Task: estimate the r²SCAN result for a dilute Mn solute in Pd7Se2 (P21/c) (remark: it replaces Pd).
Answer: heat of solution at saturation 0.80 eV, change of volume 1.6 Å³ per solute atom and solute moment 4.2 μB